Calculated properties

| formula | space group | case | theory | remark | result |
|---|---|---|---|---|---|
| clean tungsten (110) surface | - | H2O adsorbed on a full inhibitor layer of benzaldehyde (bound by benzaldehyde → C7H5O* + ½ H2; 2.0 per nm²), A = 1.48 nm² per cell | RPBE//r2SCAN+rVV10 | r2SCAN+rVV10 missed its lab check on layers' densities and losses; includes a rearrangement of the surface | molecular adsorption energy (negative if bound) 0.32 eV |
| gas-phase reaction Hf(OEt)4 + H2S → Hf(OEt)3(SH) + EtOH | - | - | PBE0-D3(BJ) | not checked against measurements; the saddle lies below the separated products; the barrier from the reactants' complex may be much higher | activation enthalpy at 298 K (one step, from separated reactants) -1.3 kJ/mol; activation entropy at 298 K and 1 bar (one step, from separated reactants) -179 J/(mol K) |
| cation–anion codoped Pca2₁ ZrO₂ (Ga on 3.12% of cation sites, F on 1.56% of anion sites) | - | zero pressure, single Zr₃₁GaO₆₃F SQS realization, uniform (no nucleation or domain walls) switching via Pbcm with through-plane O displacement past the cations | r2SCAN+rVV10 | this method missed its lab check; real films switch at far lower fields | intrinsic coercive field from the path's steepest slope (forward) 12.2 MV/cm; intrinsic coercive field from the path's steepest slope (backward) 12.2 MV/cm |
| amorphous form of InGaZnO₄ | - | In atom (bonded to 6 O; 3.59 Å from the defect) at interstitial H (charge -1; as H on metal; nearest metals Zn at 1.7 Å, In at 1.9 Å, Zn at 2.4 Å, In at 3.1 Å and Ga at 3.5 Å) | r2SCAN meta-GGA | such values missed their lab check, which had only other elements; a learned potential made the glass; usually not the lowest form at this charge | quadrupole coupling C_Q of ¹¹⁵In -143 MHz; field-gradient asymmetry η 0.80 |
| amorphous indium gallium zinc oxide (In:Ga:Zn = 5:1:3 in atomic ratio) with interstitial hydrogen | - | charge -1, hydroxyl O bonded to In at 2.24, 2.31 and 2.33 Å, next O at 1.91 Å from H | r2SCAN meta-GGA | a learned potential made the glass; this method's wavenumbers just missed their lab check | harmonic O-H stretch wavenumber 3433 cm-1; O-H bond length 0.982 Å; Bader charge of H 0.58 e |
| wurtzite Al₀.₆₇Sc₀.₃₃N doped with 16.7% La on the cation sites | - | (0001)-oriented film at 0% biaxial strain, single Al₂₄Sc₁₆La₈N₄₈ special quasirandom structure | DFT (PBEsol) | not checked against measurements | longitudinal sound speed along c at open circuit 7.10 km/s |
| TaSi₂ | P6₂22 | interstitial Ag (Agᵢ) diffusion | r2SCAN meta-GGA | - | Bader charge of Ag (in the lowest state) -1.71 e; magnetic moment of Ag (in the lowest state) 0.0 μB; relaxation volume (in the lowest state) 25.9 Å³; shortest Ag-Si distance (in the lowest state) 2.25 Å; shortest Ag-Ta distance (in the lowest state) 2.73 Å |
| breakdown of CHCHO already adsorbed on molybdenum (111) into HCO* and CH* | - | - | harmonic transition-state theory on RPBE//rev-vdW-DF2 | - | log10 of the forward rate constant in s⁻¹ (200 °C) 2.9; log10 of the forward rate constant in s⁻¹ (300 °C) 4.6; log10 of the forward rate constant in s⁻¹ (400 °C) 5.8; log10 of the backward rate constant in s⁻¹ (300 °C, per site at unit coverages) 8.1 |
| CH* on Si-terminated t-MoSi₂(112) | - | - | r2SCAN+rVV10//rev-vdW-DF2 | the same calculation in rev-vdW-DF2 missed its lab check; the surface itself rearranges | formation energy (against CH4(g) and H2(g)) 0.85 eV |
| amorphous gallium-zinc oxide (2:1 Ga:Zn) | - | interstitial H (charge 0; with a neutral H atom or a hole on O) | HSE06 on r2SCAN geometries | not checked against measurements; a learned potential made the glass; such forms are almost never the stable ones; some sites aren't minima in HSE06 | standard deviation of the whole ESR pattern from In, Ga and H hyperfine splittings (mean over 4 sites) 16.2 mT; standard deviation of the whole ESR pattern from In, Ga and H hyperfine splittings (lowest of 4 sites) 9.4 mT; standard deviation of the whole ESR pattern from In, Ga and H hyperfine splittings (highest of 4 sites) 18.7 mT; scatter (1σ) of the standard deviation of the whole ESR pattern from In, Ga and H hyperfine splittings (over 4 sites) 4.5 mT |
| S adsorbed on clean Ir(111), coverage 7.9 nm⁻² | - | surface area of 0.76 nm² per cell | RPBE//r2SCAN+rVV10 | r2SCAN+rVV10 missed its lab check on level shifts | work function 4.44 eV; change in work function from the unmodified surface -0.92 eV |
| a-Al₂O₃ with a surface OH coverage of 7.2 per nm² | - | reaction nPrCOOH → C4H7O2* + H* (by O-H scission; nPrCOOH = butanoic acid), A = 1.11 nm² per cell | r2SCAN+rVV10 | one patch of a glass that a learned potential made; the slab has a lower form | H-O distance at the transition state (a bond that the reaction forms) 1.14 Å; O-Al distance at the transition state (a bond that the reaction forms) 1.87 Å; O-H distance at the transition state (a bond that the reaction breaks) 1.33 Å; lower bound on the transition state's imaginary frequency 210 cm-1 |
| HfZrO4 | Pc | Mg on Hf's site, net spin 1 μB at charge -1 and 0 μB at charge -2 | r2SCAN + one-dimensional multiphonon theory with HSE06 coupling | one charge is never the lowest (negative U); the host also self-traps holes; from an extrapolated curve; near or past the s-wave limit, so it only shows fast capture; such values missed their lab check badly, and real capture can be far faster | direct multiphonon capture cross-section at 300 K (hole capture at charge -2) 8.5e-14 cm² |
| the third transition state in the aqueous cleavage of the Si-O bond of Si(OSiH3)2(OH)-OSiH3 (a cluster model of SiO2) by HF2⁻ with NH4⁺ | - | 3 further explicit waters, etchant at 1 mol/L, its parts already together, associative path; at this point: Si-O breaks | B3LYP-D4/C-PCM | - | Si-O distance (bond to the leaving group) 2.217 Å; magnitude of the imaginary frequency 101 cm-1 |
| gaseous RuCl3⁺ | - | triplet, cation of: ruthenium trichloride | r2SCAN-D4//ωB97X-D3(BJ) | - | electronic energy of the quintet relative to the triplet 0.11 eV |
| nickel adatom on copper (100) | - | - | transition-state theory on PBEsol with r2SCAN+rVV10's prefactor | the same calculation in r2SCAN+rVV10 missed its lab check on barriers; the prefactor is assumed, and may be tenfold off | rate per path of exchange with a surface atom (25 °C) 0.20 s⁻¹; rate per path of exchange with a surface atom (100 °C) 92 s⁻¹; rate per path of exchange with a surface atom (250 °C) 100000 s⁻¹; rate per path of exchange with a surface atom (400 °C) 4.8e+06 s⁻¹ |
| isolated Mo⁰–Tc⁰ atom pair | - | lowest state found, E(AB) − E(A) − E(B) | scalar-relativistic PBE0 | not checked against measurements | interaction energy (1.3 Å apart) 33.48 eV; interaction energy (1.4 Å apart) 17.48 eV; interaction energy (1.5 Å apart) 7.842 eV; interaction energy (1.6 Å apart) 2.383 eV; interaction energy (1.8 Å apart) -1.838 eV; interaction energy (2 Å apart) -2.475 eV |
| Ge dangling bond (backed by two Si and one Ge) with added H near the interface of SiO2 on relaxed Si0.75Ge0.25(001) | - | d_int = 1.4 Å (in Si₀.₇₅Ge₀.₂₅, from interface #1) | r2SCAN meta-GGA | one site in one model; a lower structure may be missing; the same calculation in HSE06 missed its lab check | passivation reaction energy (negative if exothermic) exchanging atoms with H2 molecules (Fermi level at mid-gap of Si0.75Ge0.25) -0.74 eV |
| wurtzite AlN co-doped with Zn (8.33% of cation sites) and Ti (8.33% of cation sites) | - | fully relaxed, single Al₄₀Zn₄Ti₄N₄₈ SQS | HSE06 hybrid DFT | the same calculation in r2SCAN+rVV10 missed its lab check | optical permittivity perpendicular to c 4.53; optical permittivity along c 4.86 |
| an isolated pair of neutral S and Re atoms | - | lowest electronic state found | scalar-relativistic r2SCAN | - | highest occupied orbital energy (0.6 Å apart) -5.06 eV; highest occupied orbital energy (0.7 Å apart) -5.31 eV; highest occupied orbital energy (0.8 Å apart) -5.08 eV; highest occupied orbital energy (0.9 Å apart) -4.21 eV; highest occupied orbital energy (1 Å apart) -3.74 eV; highest occupied orbital energy (1.1 Å apart) -4.47 eV |
| amorphous In-Ga-Zn-O (In:Ga:Zn = 3:1:2) | - | O atom (bonded to 2 In and 1 Zn; 1.67 Å from the defect) at interstitial H (charge +1; as a hydroxyl; nearest metals Zn at 2.3 Å, Zn at 2.3 Å, In at 2.6 Å, In at 2.9 Å and In at 3.0 Å) | r2SCAN meta-GGA | not checked against measurements; a learned potential made the glass; without the cell's charged background, about 0.2 eV higher per unit of positive charge; with the core hole its sign may differ | initial-state O 1s binding-energy shift (relative to its element's mean in the defect-free film) 0.31 eV; initial-state O 1s binding-energy shift (relative to the same atom without the defect) 0.49 eV |
| dissociative electron attachment to gas-phase TeO₂Br yielding TeOBr⁻ + O | - | - | r2SCAN-D4//ωB97X-D3(BJ) | not checked against measurements; a ground state's spin is unsure | thermochemical threshold energy at 0 K 0.56 eV |
| an extra Ga atom in amorphous sp²-bonded BN | - | charge +1, Fermi level at mid-gap, mean over cells' lowest sites | r2SCAN meta-GGA | not checked against measurements; the glass is a bond-switching model; the glass settled further in some cells | solution energy (against bulk Ga) -0.09 eV; solution energy (against a free Ga atom) -2.92 eV |
| breakdown of CH₂NH already adsorbed on Hf/N-terminated HfN(100) into CH₂* and NH* | - | - | r2SCAN+rVV10//rev-vdW-DF2 | the same calculation in rev-vdW-DF2 missed its lab check; the program warned about an electronic state | activation barrier from the adsorbed reactant 1.33 eV; energy of the transition state relative to the gas-phase reactant -1.12 eV |
| SiC | P6₃mc | I2 stacking fault on (0001) | PBEsol on r2SCAN geometries | - | fault energy -32.6 mJ/m² |
| amorphous In-Ga-Zn oxide (In:Ga:Zn = 4:2:3) | - | In atom (with a share of the trapped electrons; neighbours O at 2.11, 2.15, 2.27 and 2.45 Å; nearest metal Ga at 2.71 Å; 1.77 Å from the defect) at an O vacancy holding one H (charge -1; as H on metal; the missing O was bonded to 1 In, 1 Ga and 1 Zn; nearest metals Ga at 1.4 Å, In at 1.8 Å, Zn at 2.2 Å, In at 3.2 Å and Zn at 3.3 Å) | HSE06 ΔSCF on r2SCAN geometries | not checked against measurements; a learned potential made the glass; it may ionize in a larger cell; metals trap two of the electrons, and in HSE06 such forms are almost never as stable as charge +1; without the cell's charged background, about 0.2 eV higher per unit of positive charge | core-level In 3d binding-energy shift (relative to its element's mean in the defect-free film) -0.46 eV |
| beta-Si3N4 | P63/m | vacancy of Si, net spin 0 μB at charge -2 and 1 μB at charge -3 | r2SCAN meta-GGA | a lower electronic state was found; such energies were too low in their lab check | vertical photoionization energy (electron release from charge -3) 4.35 eV; vertical emission energy if radiative (hole capture at charge -3) 0.64 eV |
| Zn₅Rh₈B₄ | Cmmm | relaxed using the r2SCAN functional, c the shortest axis and b the longest | LAK + Boltzmann transport with a constant relaxation time | the same calculation in r2SCAN missed its lab check on Hall coefficients for a constant mean free path; so anisotropic that a polycrystal's value can lie far from the mean | ordinary weak-field Hall coefficient at 295 K (negative if electron-like) (field along a) 3.78 ×10⁻¹⁰ m³/C; ordinary weak-field Hall coefficient at 295 K (negative if electron-like) (field along b) 1.23 ×10⁻¹⁰ m³/C; ordinary weak-field Hall coefficient at 295 K (negative if electron-like) (field along c) -0.201 ×10⁻¹⁰ m³/C; ordinary weak-field Hall coefficient at 295 K (negative if electron-like) (averaged over directions) 1.60 ×10⁻¹⁰ m³/C |
| Si(CH₃)₃(OC(CF₃)(CHC(CF₃)(O))) adsorbed on the Ru(0001) surface | - | - | r2SCAN+rVV10//rev-vdW-DF2 | the same calculation in rev-vdW-DF2 missed its lab check on binding energies | harmonic free energy of adsorption at 10 Pa (200 °C) -1.94 eV; harmonic free energy of adsorption at 10 Pa (300 °C) -1.60 eV; harmonic free energy of adsorption at 10 Pa (400 °C) -1.26 eV |
| the gas-phase dissociative ionization e⁻ + BMe2(OiPr) → BMe2 + OiPr⁺ (rearranged) + 2 e⁻ | - | - | ωB97M-V//ωB97X-D3(BJ) | not checked against measurements | thermochemical threshold energy at 0 K 11.49 eV |
| gaseous WSCl⁻ | - | triplet, anion of: chlorosulfidotungsten | ωB97X-D3(BJ) | a ground state's spin is unsure | Hirshfeld charge on the W atom -0.18 e; Hirshfeld charge on the S atom -0.48 e; Hirshfeld charge on the Cl atom -0.33 e; Hirshfeld spin population on the W atom 2.09; Hirshfeld spin population on the S atom -0.10; Hirshfeld spin population on the Cl atom 0.01 |
| WSi₂ | I4/mmm | C11b, shear along [1-11] on (110) superimposed on a constant 8 GPa hydrostatic pressure, remaining stresses relaxed, stress and strain zeroed at the hydrostatic state | r2SCAN meta-GGA | - | strain normal to the plane (at 21% shear strain) 2.9 %; strain normal to the plane (at 24.5% shear strain) 3.6 %; strain normal to the plane (at 28% shear strain) 4.4 % |